Calculated properties

AuCuNa [Imma, No. 74] by r2SCAN+rVV10 => volumetric mass density 9.17 g/cm3, cohesion energy 3.19 eV atom⁻¹, density of states at the Fermi level 0.244 per eV per atom
Ca3Hg2 [P4/mbm] by r2SCAN+rVV10 => volumetric mass density 5.85 g/cm3, formation energy ΔE_cp relative to the most competing phases 2 meV/atom, cohesion energy 2.14 eV atom⁻¹, density of states at the Fermi level 0.72 per eV per atom
NiTbGe₂ [Cmcm, No. 63] by DFT (r2SCAN) => volumetric mass density 8.56 g/cm3, formation energy ΔE_cp relative to the most competing phases -19 meV/atom, density of states at the Fermi level 0.39 per eV per atom
AlGeP [Imm2, No. 44] by r2SCAN+rVV10 => volumetric mass density 3.40 g/cm3, formation energy ΔE_cp relative to the most competing phases 121 meV/atom, cohesion energy 4.15 eV atom⁻¹
MoMgB₄ [P6/mmm, No. 191] by r2SCAN+rVV10 => volumetric mass density 5.02 g/cm3, formation energy ΔE_cp relative to the most competing phases 33 meV/atom, cohesion energy 5.83 eV atom⁻¹, density of states at the Fermi level 0.16 per eV per atom
Hg2I3Br [Cm] by r2SCAN+rVV10 => volumetric mass density 6.36 g/cm3, formation energy ΔE_cp relative to the most competing phases 4 meV/atom, cohesion energy 1.60 eV atom⁻¹
rock-salt nickelous oxide by r2SCAN+U => volumetric mass density 6.78 g/cm3, formation energy ΔE_cp relative to the most competing phases -93 meV/atom [expt.: density = 6.69 g/cm³ (293 K)]
PdW₃₁ [Fm3̄m, No. 225] by DFT (r2SCAN) => volumetric mass density 18.97 g/cm3, cohesion energy 7.80 eV atom⁻¹, density of states at the Fermi level 0.419 per eV per atom
NaCl-type scandium monohydride by DFT (r2SCAN) => volumetric mass density 3.27 g/cm3, cohesion energy 3.54 eV atom⁻¹, density of states at the Fermi level 0.754 per eV per atom
L12 AlCu₃ by DFT (r2SCAN) => volumetric mass density 7.48 g/cm3, formation energy ΔE_cp relative to the most competing phases 11 meV/atom, cohesion energy 4.01 eV atom⁻¹, density of states at the Fermi level 0.28 per eV per atom
AgSbSeO₂F₆ [P2₁/c, No. 14] by DFT (r2SCAN) => volumetric mass density 4.42 g/cm3, formation energy ΔE_cp relative to the most competing phases 31 meV/atom, cohesion energy 3.50 eV atom⁻¹
AlRh₄Si₃ [R3, No. 146] by DFT (r2SCAN) => volumetric mass density 8.30 g/cm3, formation energy ΔE_cp relative to the most competing phases 55 meV/atom, cohesion energy 5.79 eV atom⁻¹, density of states at the Fermi level 0.60 per eV per atom
Cu₂SiSe₃ [Cc, No. 9] by DFT (r2SCAN) => volumetric mass density 5.25 g/cm3, formation energy ΔE_cp relative to the most competing phases 19 meV/atom, cohesion energy 3.69 eV atom⁻¹ [expt.: density = 5.15 g/cm³ (β, monoclinic)]
Zr3Ga3Al [C2/m] by r2SCAN+rVV10 => volumetric mass density 6.57 g/cm3, formation energy ΔE_cp relative to the most competing phases 17 meV/atom, cohesion energy 5.09 eV atom⁻¹, density of states at the Fermi level 0.44 per eV per atom
Mo₈Y₇SrF₄₈ [P1̄, No. 2] by r2SCAN+U => volumetric mass density 3.41 g/cm3, formation energy ΔE_cp relative to the most competing phases 65 meV/atom, density of states at the Fermi level 0.22 per eV per atom
ThAu2 [P6/mmm] by DFT (r2SCAN) => volumetric mass density 15.23 g/cm3, formation energy ΔE_cp relative to the most competing phases -62 meV/atom, cohesion energy 5.04 eV atom⁻¹, density of states at the Fermi level 0.53 per eV per atom
Hg2SiO4 [Pbcn] by r2SCAN+D4 => volumetric mass density 7.96 g/cm3, formation energy ΔE_cp relative to the most competing phases 24 meV/atom
InZnON [Pca2₁, No. 29] by DFT (r2SCAN) => volumetric mass density 6.38 g/cm3, formation energy ΔE_cp relative to the most competing phases 33 meV/atom, cohesion energy 3.71 eV atom⁻¹
Na5H13C4P2O16 [C2/c] by DFT (r2SCAN) => volumetric mass density 2.06 g/cm3, formation energy ΔE_cp relative to the most competing phases 74 meV/atom, cohesion energy 4.39 eV atom⁻¹
Ba5Ir2 [C2/c] by DFT (r2SCAN) => volumetric mass density 6.67 g/cm3, formation energy ΔE_cp relative to the most competing phases 70 meV/atom, cohesion energy 3.66 eV atom⁻¹, density of states at the Fermi level 0.61 per eV per atom
Gd7BiNb8O32 [C2] by DFT (r2SCAN) => volumetric mass density 6.95 g/cm3, formation energy ΔE_cp relative to the most competing phases 3 meV/atom, cohesion energy 6.87 eV atom⁻¹
Os₂Ti₃ [P4/mmm, No. 123] by DFT (r2SCAN) => volumetric mass density 11.50 g/cm3, formation energy ΔE_cp relative to the most competing phases 28 meV/atom, cohesion energy 6.70 eV atom⁻¹, density of states at the Fermi level 0.54 per eV per atom
Ir₂GaO₆ [P4̄2₁m, No. 113] by DFT (r2SCAN) => volumetric mass density 9.76 g/cm3, formation energy ΔE_cp relative to the most competing phases -3 meV/atom, cohesion energy 5.01 eV atom⁻¹, density of states at the Fermi level 0.33 per eV per atom
NaGe3P3 [Pmc21] by DFT (r2SCAN) => volumetric mass density 3.48 g/cm3, formation energy ΔE_cp relative to the most competing phases -20 meV/atom, cohesion energy 3.49 eV atom⁻¹